Simulation summary

Compound	Symmetry	Theory	Energy of formation [eV per atom]
LaPt₂Zn₂	P4/mmm	HSE06	-0.93
HfNi₃TiW	R3m	r2SCAN	-0.20